Calculated properties

[r2SCAN] trigonal Mo2TaS6 in #156: atomic volume = 19.4 Å³/atom